one O atom on free-standing monolayer h-BN with a four-atom hole (one N and its three neighbours), at the transition state for passing through
functional: HSE06-D3(BJ) on r2SCAN+rVV10 geometries
remark: bonds of the sheet break open
calculated E_gap(Γ) for a sheet supercell of 68 atoms: 2.20 eV